{"formula": "LaPtSn3", "sg": "I4mm", "xc": "r2SCAN+SOC", "ΔH_f [eV atom⁻¹]": -0.69}
{"formula": "Na2HfAs2", "sg": "P-3m1, #164", "xc": "r²SCAN", "ΔH_f [eV atom⁻¹]": -0.75}
{"formula": "TiVGe", "sg": "Ima2", "xc": "MACE-MPA-0 (machine-learned potential)", "ΔH_f [eV atom⁻¹]": -0.37}
{"formula": "LaBiGa2O6", "sg": "Imm2, #44", "xc": "PBEsol", "ΔH_f [eV atom⁻¹]": -2.16}
{"formula": "Fe8Ga", "sg": "I4/mmm, #139", "xc": "LDA", "remark": "doubtful: it includes the strain energy of another functional's geometry", "ΔH_f [eV atom⁻¹]": 0.05}
{"formula": "Mn3Sn", "sg": "Pm-3m, #221", "xc": "r2SCAN+rVV10", "remark": "not the ground state", "ΔH_f [eV atom⁻¹]": -0.04}
{"formula": "CsHSe", "sg": "P2_1/m, #11", "xc": "MACE-MPA-0 (machine-learned potential)", "remark": "doubtful: it relaxed to a cell whose proportions differ from the given one's by over 8%", "ΔH_f [eV atom⁻¹]": -0.76, "experimental value": "CsHSe (Pm-3m): formation enthalpy = -36.7 kcal/mol, or -0.53 eV/atom (298 K)"}
{"formula": "ordered NaBr0.75Cl0.25", "sg": "Pm-3m, #221", "xc": "r²SCAN", "ΔH_f [eV atom⁻¹]": -1.95}
{"formula": "Au2Ag8InSn", "sg": "Cm, #8", "xc": "optB88-vdW", "ΔH_f [eV atom⁻¹]": -0.01}
{"formula": "ordered AlAs0.5Sb0.5", "sg": "P-4m2, #115", "xc": "SCAN+rVV10", "ΔH_f [eV atom⁻¹]": -0.35}
{"formula": "KInS2", "sg": "P3m1, #156", "xc": "rSCAN", "remark": "doubtful: it includes the strain energy of another functional's geometry", "ΔH_f [eV atom⁻¹]": -1.02}
{"formula": "Al2AsBi", "sg": "C222, #21", "xc": "r²SCAN", "ΔH_f [eV atom⁻¹]": -0.28}